Calculated properties

Ni4Pt (I4/m); r2SCAN; per-axis rms displacement of Ni atoms from equilibrium at 298 K: 0.068 Å; per-axis rms displacement of Pt atoms from equilibrium at 298 K: 0.061 Å
Y2PtSi3 (P6/mmm); r2SCAN; per-axis rms displacement of Y atoms from equilibrium at 298 K: 0.076 Å; per-axis rms displacement of Pt atoms from equilibrium at 298 K: 0.071 Å; per-axis rms displacement of Si atoms from equilibrium at 298 K: 0.078 Å
Sc3GaO (Pm-3m); r2SCAN; per-axis rms displacement of Sc atoms from equilibrium at 298 K: 0.083 Å; per-axis rms displacement of Ga atoms from equilibrium at 298 K: 0.081 Å; per-axis rms displacement of O atoms from equilibrium at 298 K: 0.070 Å
Sr5SeS4 (C2/m); r2SCAN+rVV10; per-axis rms displacement of Sr atoms from equilibrium at 298 K: 0.091 Å; per-axis rms displacement of Se atoms from equilibrium at 298 K: 0.090 Å; per-axis rms displacement of S atoms from equilibrium at 298 K: 0.092 Å
Ca2YAgS4 (P2/m); r2SCAN; per-axis rms displacement of Ag atoms from equilibrium at 298 K: 0.246 Å; per-axis rms displacement of Ca atoms from equilibrium at 298 K: 0.097 Å; per-axis rms displacement of Y atoms from equilibrium at 298 K: 0.088 Å; per-axis rms displacement of S atoms from equilibrium at 298 K: 0.093 Å
BaCu(CO3)F2 (P63/m); r2SCAN; per-axis rms displacement of Ba atoms from equilibrium at 298 K: 0.094 Å; per-axis rms displacement of Cu atoms from equilibrium at 298 K: 0.096 Å; per-axis rms displacement of C atoms from equilibrium at 298 K: 0.083 Å; per-axis rms displacement of O atoms from equilibrium at 298 K: 0.099 Å; per-axis rms displacement of F atoms from equilibrium at 298 K: 0.120 Å
YPt4In4 (P63/mmc); r2SCAN; per-axis rms displacement of Y atoms from equilibrium at 298 K: 0.076 Å; per-axis rms displacement of Pt atoms from equilibrium at 298 K: 0.083 Å; per-axis rms displacement of In atoms from equilibrium at 298 K: 0.086 Å
PbPa2O6 (P-3m1); r2SCAN; per-axis rms displacement of Pb atoms from equilibrium at 298 K: 0.102 Å; per-axis rms displacement of Pa atoms from equilibrium at 298 K: 0.058 Å; per-axis rms displacement of O atoms from equilibrium at 298 K: 0.091 Å